r²SCAN+U gives the (100) surface of V5W3O20 (P1) (ending in half a plane of O over V2W2 and, on the other side, ending in half a plane of O over V3W) a mean surface excess energy per unit area of 0.37 J/m^2 and an azimuthally averaged mean surface stress (tensile > 0) of 2.3 N/m.